First-principles data

Sc2NiGe6 in Cmmm, compare: mixture; LDA against the same mixture relaxed again; E(compound) − E(competing-phase mixture) in DFT-LDA: -22 meV per atom
Co2HfB2 in I4/mmm, compare: mixture; LDA against the same mixture relaxed again; E(compound) − E(competing-phase mixture) in DFT-LDA: -127 meV per atom
Lu2InSi2 in P4/mbm, compare: mixture; LDA against the same mixture; E(compound) − E(competing-phase mixture) in DFT-LDA: 23 meV per atom
Ti4BaO3N3 in I4/mmm, compare: mixture; LDA against the same mixture relaxed again; E(compound) − E(competing-phase mixture) in DFT-LDA: 72 meV per atom
AlAu6Ta2 in C2/m, compare: mixture; LDA against the same mixture relaxed again; E(compound) − E(competing-phase mixture) in DFT-LDA: -6 meV per atom
Zr2Sc5Pb2N6 in P6_3/mmc, compare: mixture; LDA against the same mixture relaxed again; E(compound) − E(competing-phase mixture) in DFT-LDA: 67 meV per atom
Al31CuAs31I in R3m, compare: mixture; LDA against the same mixture relaxed again; E(compound) − E(competing-phase mixture) in DFT-LDA: 25 meV per atom
Ta4CN3 in P6_3/mmc, compare: mixture; LDA against the same mixture relaxed again; E(compound) − E(competing-phase mixture) in DFT-LDA: 24 meV per atom